DFT results

At the r2SCAN level, an AlSi₃/a-HfO₂ stack (remark: a learned potential made the glass; this method failed a lab check: effective work function on HfO₂) shows an effective gate work function φm,eff of 3.43 eV.